According to HSE06 + transition-state theory with r2SCAN prefactors, vacant O site in amorphous InGaZnO$_4$ (site average) (remark: a learned potential made the glass; not checked against measurements) has a log10 of the lowest-barrier hop's rate per second (charge +2, the vacancy moves, at 100 °C) of 4.4, a log10 of the lowest-barrier hop's rate per second (charge +2, the vacancy moves, at 250 °C) of 6.9 and a log10 of the lowest-barrier hop's rate per second (charge +2, the vacancy moves, at 400 °C) of 8.3.
According to transition-state theory on optB88-vdW//r2SCAN+rVV10, the reaction O-H* + MoCp2H2 → O-MoH(C5H5)2* + H2 (MoCp2H2 = bis(cyclopentadienyl)dihydridomolybdenum) on a-SiO$_2$ slab with 4.1 surface OH per nm² (supercell area 1.45 nm², p$_{gas}$ = 10 Pa) (remark: not checked against measurements; one patch of a glass that a learned potential made; the reference surface relaxed to a lower form; the slab has a lower form; the surface rearranged as it relaxed) has a log10 of the rate constant of desorption of the gaseous product in s⁻¹ (250 °C) of 12.4.